Within ωB97M-V//r2SCAN+rVV10, tricarbonyl(trimethylenemethane)ruthenium adsorbed on a full inhibitor layer of butyl(dimethylamino)dimethylsilane (bound by SiMe2(nBu)(NMe2) + H* → SiC6H15* + C2H7N; 0.7 per nm²) on methylated amorphous SiO2 with 2.8 Si-CH3/nm² and 1.4 OH/nm² (model of SiOCH) (1.45 nm² cell) (remark: not checked against measurements; one patch of a glass that a learned potential made; the slab may have a lower form) is found to have a molecular adsorption energy (negative if bound) of -0.70 eV.
Within r2SCAN+rVV10, tetrakis(dimethylamido)hafnium adsorbed on a full inhibitor layer of acetic acid (bound by AcOH → C2H3O2* + ½ H2; 7.6 per nm²) on bare Ru(0001) slab (1.57 nm² cell) (remark: not checked against measurements) is found to have a molecular adsorption energy (negative if bound) of -0.59 eV.
Within r2SCAN+rVV10, tetrakis(dimethylamido)titanium adsorbed on a full inhibitor layer of acetic acid (bound by AcOH + NH2* → C2H3O2* + NH3; 4.3 per nm²), less one molecule per cell, on amorphous Si3N4 with 4.3×10¹⁴ cm⁻² NH2 and 4.3×10¹⁴ cm⁻² NH (1.16 nm² cell) (remark: not checked against measurements; one patch of a glass that a learned potential made; the slab has a lower form) is found to have a molecular adsorption energy (negative if bound) of -0.88 eV.
Tetrakis(dimethylamido)zirconium adsorbed on a full inhibitor layer of aniline (bound by aniline → C6H6N* + ½ H2; 2.0 per nm²) on bare W(110) slab (1.48 nm² cell) was studied in rev-vdW-DF2//r2SCAN+rVV10 (remark: not checked against measurements; its electronic state is in doubt), where its molecular adsorption energy (negative if bound) equals -0.86 eV.
Pentanenitrile adsorbed on amorphous Al2O3 with 7.2 OH per nm² (1.11 nm² cell) was studied in HSE06-D3(BJ)//r2SCAN+rVV10 (remark: not checked against measurements; one patch of a glass that a learned potential made; the slab has a lower form), where its molecular adsorption energy (negative if bound) equals -1.17 eV.